First-principles data

AM05 predicts that ZrNbTa2SiGe (space group Imm2) (remark: doubtful: it includes the strain energy of another functional's geometry) has an energy of mixing from ZrNbTa2Ge2 and ZrNbTa2Si2 in the P4mm structure of 0.825 meV/atom.